Calculated properties

## AlInO3 (R3m, no. 160), (11-20) facet, 11.5 Å film
DFT-PBE results
surface energy per unit area: 1.13 J/m2

## PdSeS (P21/c), (010) surface, 5.7 Å film
DFT-PBE results
remark: doubtful: it includes the strain energy of another functional's geometry
surface energy per unit area: 0.30 J/m2

## ZnSiN2 (zinc silicon nitride) (P3m1, no. 156), (11-20) facet, 7.6 Å film
DFT (LDA) results
surface energy per unit area: 1.64 J/m2

## GaCl2 (digallium tetrachloride) (Pnna, no. 52), (001) facet, 4.7 Å film
PET-OMat-S (machine-learned potential) results
surface energy per unit area: 0.01 J/m2

## AgCrSe2 (silver chromium diselenide) (R3m, no. 160), (11-20) facet, 7.5 Å film
SevenNet-l3i5 (machine-learned potential) results
surface energy per unit area: 0.41 J/m2

## BeZnO2 (P3m1), (11-20) surface, 5.9 Å film
DFT (LDA) results
surface energy per unit area: 1.25 J/m2

## ordered WGe0.5Si1.5 (Amm2, no. 38), (010) facet, 4.6 Å film
rev-vdW-DF2 results
remark: doubtful: it includes the strain energy of another functional's geometry
surface energy per unit area: 2.22 J/m2

## MoP (molybdenum monophosphide) (P-6m2, no. 187), (11-20) facet, 9.7 Å film
optB86b-vdW results
remark: doubtful: it includes the strain energy of another functional's geometry
surface energy per unit area: 2.77 J/m2

## wurtzite InN (P63mc), (11-20) surface, 7.1 Å film
r2SCAN+D3(BJ) results
remark: doubtful: it includes the strain energy of another functional's geometry
surface energy per unit area: 1.67 J/m2

## orthorhombic nickel monogermanide (Pnma, no. 62), (100) facet, 5.4 Å film
DFT (LDA) results
remark: doubtful: it includes the strain energy of another functional's geometry
surface energy per unit area: 1.99 J/m2

## AsKSn (P63mc, no. 186), (10-10) facet, 7.1 Å film
DFT-PBEsol results
surface energy per unit area: 0.55 J/m2

## Au2O3 (Fdd2), (010) surface, 12.8 Å film
SevenNet-l3i5 (machine-learned potential) results
surface energy per unit area: 0.84 J/m2